Simulation summary

Calculations on ScSbO4 in P21/c with HSE06 yield an a-axis lattice constant of 5.695 angstrom, a unit cell dimension b of 4.726 angstrom and a unit-cell parameter c of 5.644 angstrom.